Computed values

r²SCAN with spin–orbit coupling run on Co1 Fe1 Y1 (space group No. 74) finished: magnetic anisotropy constant = 0.61 MJ/m³, magnetic anisotropy energy = 0.092 meV per magnetic atom, magnetic anisotropy field = 2.1 T, magnetic hardness parameter = 1.19, bound on the energy product = 108 kJ/m³
r²SCAN+rVV10 with HSE06 band edges run on tetragonal zirconia (001) on strontium bismuth tantalate (100) finished: valence offset (film less substrate) = -0.22 eV, conduction offset (film less substrate) = 1.73 eV
r²SCAN run on In4 Ir1 Y5 (space group No. 123), iridium-193 Mössbauer spectra finished: quadrupole splitting (Ir) = 1.08 mm/s, field gradient Vzz (Ir) = 6.98 ×10²¹ V/m², field gradient's asymmetry (Ir) = 0.00
r²SCAN run on Ag1 Mn1 O3 (space group No. 204) finished: Curie Weiss temperature = -61 K
r²SCAN with HSE06 band edges run on Ca2NF (space group Fd-3m), interstitial F, in the growth that favours it most finished: formation energy with Fermi level in mid gap = -0.21 eV
r²SCAN with spin–orbit coupling run on Cu4 Mo5 O17 (space group No. 2) (remark: The undoped crystal's own electrons and holes change the coefficient by 10 μV/K or more up to 10¹⁸ per cm³ at 600 K and up to 10²⁰ at 900 K, and the second set's often at heavier doping and lower temperature too. Those values, of which some even have their sign reversed, hang on the gap, and on giving electrons and holes the same relaxation time. r2SCAN usually makes a gap too narrow. HSE06 gives these bands a gap of 1.65 eV; The holes are so heavy that they may hop rather than move in bands, which the calculation assumes) finished: undoped conductivity over relaxation time (second, 900 K) = 0.027 ×10¹⁸ per Ω m s
r²SCAN shifted to the HSE06 gap run on N3 Sr3 Ta1 (space group No. 176) finished: refractive index at 589 nm = 2.37
r²SCAN+rVV10 run on boron arsenide (111)B covered by magnesium fluoride (110) finished: work of separation = 0.31 J/m², shortest distance across = 1.51 Å, interface dipole = -0.58 eV
r²SCAN run on Mg3 P2 (space group No. 206), at 300 K finished: median free path (heat carriers) = 84 nm, median speed (heat carriers) = 3.5 km/s, median lifetime (heat carriers) = 20 ps
r²SCAN run on Au2 Pd1 Sb2 Sn2 (space group No. 12) finished: field gradient's asymmetry (Pd) = 0.15, field gradient Vzz (Au) = 7.78 ×10²¹ V/m², field gradient's asymmetry (Au) = 0.02
r²SCAN with spin–orbit coupling run on Li2 Mn1 Na1 O4 (space group No. 31) finished: magnetic anisotropy constant = 0.0032 MJ/m³, magnetic anisotropy energy = 0.0018 meV per magnetic atom
r²SCAN run on Au1 Ba2 Zn7 (space group No. 115) finished: field gradient Vzz (Au) = 17.4 ×10²¹ V/m², field gradient's asymmetry (Au) = 0.00
r²SCAN with spin–orbit coupling run on Co1 Fe1 Ge4 (space group No. 65) finished: magnetic anisotropy constant = 0.045 MJ/m³, magnetic anisotropy energy = 0.014 meV per magnetic atom
r²SCAN with HSE06 band edges run on La4 O8 Si1 (space group No. 62), V_O, site 8d at 0.0 0.51 0.26 finished: transition level below conduction band (-1/-2) = 0.41 eV
r²SCAN run on Ge4 La2 Pd1 Pt1 (space group No. 38) finished: field gradient Vzz (Pt) = -5.16 ×10²¹ V/m², field gradient's asymmetry (Pt) = 0.41
r²SCAN run on Co1 Mn2 Pt9 (space group No. 123) finished: field gradient Vzz (Mn) = 0.01 ×10²¹ V/m², field gradient Vzz (Co) = -3.97 ×10²¹ V/m², quadrupole coupling size (Co) = 40.3 MHz, highest NQR line (Co) = 8.65 MHz